| compound | space group | method | cell volume per atom [Å^3/atom] |
|---|---|---|---|
| chalcopyrite BeSiAs2 | I-42d | hybrid DFT (HSE06) | 18.9 |